{"compound": "CaNb4O6", "space_group": "P4/mmm", "method": "HSE06", "formation energy [eV/atom]": -2.45}
{"compound": "SmGaTe2", "space_group": "P2_1/m", "method": "r2SCAN", "formation energy [eV/atom]": -1.14}
{"compound": "Ni7Zn2Ga3", "space_group": "Fmmm", "method": "r2SCAN", "formation energy [eV/atom]": -0.31}
{"compound": "Ti7Al3C9", "space_group": "P6_3/mmc", "system": "spin-paired calculation", "method": "r2SCAN", "formation energy [eV/atom]": -0.74}